Computed values

| formula | case | method | remark | result |
|---|---|---|---|---|
| F_O defect in a-In-Ga-Zn-O with a cation ratio of In:Ga:Zn = 5:1:6 | site of an O atom bonded in the pristine cell to Zn at 1.97 Å, In at 2.05 Å, In at 2.12 Å, Zn at 2.33 Å, n-type limit (E_F at the CBM), references ½F2 and ½O2 | r2SCAN | a learned potential made the glass; not checked against measurements; one site in one model; includes a lasting rearrangement of the glass | formation energy (charge +1) -1.61 eV |
| near-interface hydrogen interstitial in Al2O3/4H-SiC(0001) | 4.6 Å into the amorphous Al2O3 from interface 2, the C face, (000-1), of 4H-SiC against Al2O3, bonded to 1 O at charge +1, bonded to 1 O at charge -1, Fermi level at the VBM of 4H-SiC, against H2 molecules | HISS | one site in one model; includes a wider rearrangement of the stack; involves a charge that breaks a bond of the interface's own; the H stays a proton, with its electrons on the stack's own atoms; its depth differs with its charge; not checked against measurements | formation energy (charge -1) 1.10 eV |
| F interstitial in 3:1:1 (In:Ga:Zn) amorphous In-Ga-Zn oxide | site where it relaxes to a fluoride ion in the -1 charge state, d(F–In) = 2.24, 2.35, 2.47 Å, E_F = E_C, μ_F = ½E(F2) | DD-PBE0 | a learned potential made the glass; not checked against measurements; one site in one model | formation energy (charge -1) -3.39 eV |
| CH3N(CH)CH2 adsorbed on the Al-terminated NiAl(100) surface | - | optB88-vdW//rev-vdW-DF2 | the same calculation in rev-vdW-DF2 missed its lab check | formation energy (against CH4(g), NH3(g) and H2(g)) 1.45 eV |
| tmm adsorbed on Al-terminated Ni2Al3(10-11) | tmm: trimethylenemethane | r2SCAN+rVV10//rev-vdW-DF2 | the same calculation in rev-vdW-DF2 missed its lab check | formation energy (against CH4(g) and H2(g)) 2.35 eV |
| self-trapped holes (a peroxide at charge +2) in amorphous InGaZnO4 (cooled at 3 K/ps) | on atoms within a few Å of an O site at the top of the valence band, originally bonded to Ga at 1.86 Å, Zn at 2.01 Å, Ga at 2.08 Å, Zn at 2.16 Å, Fermi level at the conduction band minimum, against the perfect film | HSE06 | a learned potential made the glass; not checked against measurements, and a related check on crystals missed; one site in one model | formation energy (charge +2) 3.08 eV |
| NiCl/Cl-covered δ-Ni2Si(100) (b < a < c, Ni-terminated, 5.7 Cl/nm²) | periodic surface cell of 1.05 square nanometres | RPBE//rev-vdW-DF2 | the same calculation in rev-vdW-DF2 missed its lab check on clean surfaces; an adsorbed state may be short-lived | formation energy (against Ni(s), HCl(g) and H2(g)) -0.56 eV; change in adsorption energy from the clean surface (positive if weaker) 0.46 eV |
| an As vacancy near the interface of Al2O3 on As-terminated GaAs(001) | 0.7 Å into the GaAs from interface 1, the upper As-terminated (001) face of GaAs against Al2O3, at a site bonded to 2 Al + 2 Ga, Fermi level at the VBM of GaAs, against grey As | HSE06 | one site in one model; the carrier is trapped on other atoms nearby; not checked against measurements | formation energy (charge -2) 4.90 eV |
| C interstitial close to the Si(001)/Si4O5N2 interface | 0.7 Å into the Si from interface 2, bonded to 1 H + 3 Si at charge +2, bonded to 3 Si at charge -2, Fermi level at the VBM of Si, against graphite | r2SCAN | one site in one model; includes a wider rearrangement of the stack; its rebonding leaves an atom further out short of a bond; not converged with the cell's size; not checked against measurements | formation energy (charge -2) 4.22 eV |
| As_Ga near the Al2O3/In0.5Ga0.5As(110) interface | 5.0 Å into the In0.5Ga0.5As from interface 2, the lower (110) face of In0.5Ga0.5As against Al2O3, at a site bonded to 4 As, Fermi level at the VBM of In0.5Ga0.5As, against grey As and α-Ga | HSE06 | one site in one model; a hybrid's energy for a metal is a doubtful reference; not checked against measurements | formation energy (charge +2) 1.73 eV; formation energy (charge +1) 1.84 eV; formation energy (charge 0) 2.25 eV |
| c-C5H5 on the Pt(111) slab | - | rev-vdW-DF2 | this method missed its lab check | formation energy (against CH4(g) and H2(g)) 3.92 eV |
| CH2CH adsorbed on the Rh(100) surface | - | optB88-vdW//rev-vdW-DF2 | the same calculation in rev-vdW-DF2 missed its lab check | formation energy (against CH4(g) and H2(g)) 1.34 eV |
| F interstitial in 1:3:2 (In:Ga:Zn) amorphous In-Ga-Zn oxide | site where it relaxes to a fluoride ion in charge state -1, F coordinated to two Ga atoms at 1.97 and 2.20 Å, E_F at the CBM, relative to ½F2 | HSE06 (relaxed in HSE06) | a learned potential made the glass; not checked against measurements; one site in one model | formation energy (charge -1) -3.19 eV |
| germanium vacancy close to the Ge(001)/GeO2 interface | Ge region, 8.4 Å from interface no. 2, 4 Ge in the site's first coordination shell, ε_F at the Ge valence band top, atoms exchanged with elemental Ge | r2SCAN | one site in one model; not checked against measurements | formation energy (charge 0) 2.90 eV; formation energy (charge -4) 3.96 eV |
| CH2OH adsorbed on the Mo(110) surface precovered with 8.0 × 10^14 O atoms/cm² | periodic surface cell of 1.12 square nanometres | optB88-vdW//rev-vdW-DF2 | the same calculation in rev-vdW-DF2 missed its lab check on clean surfaces | formation energy (against CH4(g), H2O(g) and H2(g)) 0.73 eV; change in adsorption energy from the clean surface (positive if weaker) 0.24 eV |
| interstitial hydrogen close to the interface of o-Hf0.5Zr0.5O2(100) with amorphous SiO2 | 6.4 Å into the amorphous SiO2 from interface 1, bonded to 1 O at charge +1, bonded to 1 Si at charge -1, Fermi level at the VBM of orthorhombic Hf0.5Zr0.5O2, against H2 molecules | HISS | one site in one model; its depth differs with its charge; not checked against measurements | formation energy (charge -1) 6.95 eV |